According to r²SCAN+rVV10, a Mg(0001) coating on YTaO4(010) (remark: this method failed its lab check) has an ideal work of separation of 0.55 J/m^2, a work of adhesion Wad (at most 2γ_metal) of 0.55 J/m^2 and a θc of 100 deg.